| Crystal | Space group | Method | Principal component of the electric field gradient at the magnesium site [×10²¹ V/m²] | EFG asymmetry parameter η at the Mg site | Magnitude of C$_Q$(Mg) [MHz] | max. NQR freq. (Mg) [MHz] |
|---|---|---|---|---|---|---|
| Ca3Mg2Sb4 | C2/m | r2SCAN+rVV10 | 0.40 | 0.04 | 1.94 | 0.582 |